DFT results

Q: What does DD-PBE0 on HSE06 geometries give for F on O's site next to F on O's site in α-quartz SiO2 (P3221) (charge -1, spin 1/2, about C1 symmetry, nucleus: Si with 3 O at 1.65 to 1.68 Å and 1 Si at 2.35 Å, 2.35 Å from the atom with the most spin) (remark: this charge is never the stable one)?
A: The integrated spin magnetization in the atom's Voronoi volume is 0.237 electrons.

Q: What does r2SCAN on HSE06 geometries give for the Au_Si-C_i associate in elemental silicon (Si) (charge 0, spin 3/2, about Cs symmetry, nucleus: Si with 4 Si at 2.32 to 2.36 Å, 3.31 Å from the atom with the most spin, mean of 2 alike) (remark: a state with opposed spins is lower; the ground state is unsure)?
A: The integrated spin magnetization in the atom's Voronoi volume is 0.054 electrons.

Task: estimate the r2SCAN on HSE06 geometries result for the Fe_i defect in beta-trisilicon tetranitride (P63/m) (charge +2, spin 2, about Ci symmetry, nucleus: Si with 4 N at 1.72 to 1.78 Å, 3.47 Å from the atom with the most spin, mean of 2 alike, the 2nd highest in isotropic coupling's size of 3 such).
Answer: integrated spin magnetization in the atom's Voronoi volume 0.002 electrons

Q: What does r2SCAN on HSE06 geometries give for interstitial H next to interstitial N in 4H-SiC (P63mc) (4H polytype, charge +1, spin 1/2, about Cs symmetry, nucleus: Si with 1 N at 1.75 Å and 3 C at 1.84 to 1.88 Å, 1.75 Å from the atom with the most spin)?
A: The integrated spin magnetization in the atom's Voronoi volume is -0.002 electrons.

Q: What does hybrid DFT (HSE06) give for the Cu_i defect in monoclinic hafnium dioxide (P21/c) (charge +2, spin 1/2, about Ci symmetry, nucleus: Hf with 7 O at 2.04 to 2.20 Å, 2.96 Å from the atom with the most spin, mean of 2 alike)?
A: The integrated spin magnetization in the atom's Voronoi volume is -0.003 electrons and the d-orbital spin population in the atom's PAW sphere is -0.003 electrons.